compound  system  method  remark  activation energy relative to the separately adsorbed reactants [eV]
MoO2(C2H5)Br* + H* → MoO2Br* + C2H6* on Mo(110)  -  rev-vdW-DF2  this method missed its lab check; the saddle is only one stage's, and another may be higher; DFT didn't follow the whole path  1.40
reaction SiCl* + H* → HCl* + Si* on Si-terminated NbSi2(10-12)  -  rev-vdW-DF2  this method missed its lab check  1.86
reaction Ni(C2H5)Cl* + H* → NiCl* + C2H6* on the Al/Ni-terminated NiAl(110) surface  -  rev-vdW-DF2  this method missed its lab check; the saddle is only one stage's, and another may be higher; DFT didn't follow the whole path  0.33
H2O* + I* → HI* + OH* on Si-terminated Mo3Si(110)  -  rev-vdW-DF2  this method missed its lab check  0.80
reaction Ir(chd)* + O* → Ir(cyclo[CH2CHCHCHCHCH])* + OH* on Ir(211)  chd: 1,3-cyclohexadiene  optB88-vdW//rev-vdW-DF2  the same calculation in rev-vdW-DF2 missed its lab check  1.40
reaction H2O* + I* → HI* + OH* on the Al/Ir-terminated IrAl(110) surface  -  rev-vdW-DF2  this method missed its lab check; the saddle is mainly another motion than the bond's breaking  1.30
Rh(CH2CHCH2)* + O* -> Rh* + CH2CHCH2O* on rhodium(111)  -  rev-vdW-DF2  this method missed its lab check; the saddle is only one stage's, and another may be higher; DFT didn't follow the whole path  1.69
the reaction TaI5* + AlH3* → AlH3I* + TaI4* on Al-terminated Al3Ta(110)  -  r2SCAN+rVV10//rev-vdW-DF2  the same calculation in rev-vdW-DF2 missed its lab check; further bonds break past the saddle  0.53
reaction SiH4* + Br* → SiH3* + HBr* on Si-terminated tetragonal WSi2(112)  -  rev-vdW-DF2  this method missed its lab check  1.33
TiF4* + AlH2* → AlH2F* + TiF3* on Al3Ti(110) (Al termination)  -  r2SCAN+rVV10//rev-vdW-DF2  the same calculation in rev-vdW-DF2 missed its lab check; the saddle has no imaginary mode on a rigid slab  0.59
CH2NCHC(CH2)O* + O* → CH2C(O)CHNCH* + OH* on Cu(111)  -  rev-vdW-DF2  this method missed its lab check  1.05
reaction Ru(dmpd)* + O* → Ru* + CH3C(CH2)CHC(CH3)CH2O* on Ru(10-11)  dmpd: 2,4-dimethylpentadienyl  rev-vdW-DF2  this method missed its lab check; the saddle is only one stage's, and another may be higher; a much lower path may exist; DFT didn't follow the whole path  3.14